Calculated properties

## InBN2 (I-42d), (110) surface, 9.5 Å film
HSEsol results
ionization potential (IP): 5.6 eV

## Cd1 K2 Si1 Te4 (I-42m), (100) surface plane, 12.7 Å film
DFT (LDA) results
ionization potential (IP): 5.5 eV

## InGa4AsSb4 (Cm), (010) surface, 6.5 Å film
HISS results
ionization potential (IP): 5.2 eV

## O6 Pt2 Sn1 (C2/m), two-dimensional crystal, 1 layer
r2SCAN+D3(BJ) results
ionization potential (IP): 7.3 eV

## Ca3 H2 Pb1 (Cmcm), (110) surface plane, 20.8 Å film
HSEsol results
ionization potential (IP): 3.1 eV

## CsLiTlBi (R3m), (11-20) surface, 9.8 Å film
DFT (LDA) results
ionization potential (IP): 3.3 eV

## Ga1 In1 Te2 (I4/mcm), (101) surface plane, 10.4 Å film
HISS results
ionization potential (IP): 4.5 eV

## K2 Li2 Sn1 Te4 (Fmm2), (110) surface plane, 13.0 Å film
hybrid DFT (HSE06) results
ionization potential (IP): 5.9 eV

## As3 Bi1 Se6 (P21/m), (100) surface plane, 21.9 Å film
hybrid DFT (HSE06) results
ionization potential (IP): 5.5 eV

## Al1 In2 N3 (I-4m2), (100) surface plane, 6.7 Å film
DFT (LDA) results
ionization potential (IP): 5.5 eV

## S1 Te1 W1, tungsten-site molybdenum (6-fold site) in a sheet, 1 in 12
DFT (r2SCAN) results
ionization potential (IP): 5.1 eV

## CsMnInCl6 (P312), (11-20) surface, 13.1 Å film
vdW-DF2 results
ionization potential (IP): 6.4 eV